First-principles data

## Sr₂Mg₂SiGe (space group P4mm), neutral magnesium antisite on the germanium site, 24-atom supercell
DFT-r2SCAN results
DOS within ~0.4 eV of EF: 0.234 states/eV per atom

## Sr₂Mg₄InGa₃ (space group P4̄m2), neutral indium antisite on the gallium site (4-fold site), 30-atom supercell
DFT-r2SCAN results
average outward displacement of the defect's nearest neighbors: 0.114 Å
displacement d_max of the most displaced host atom: 0.121 Å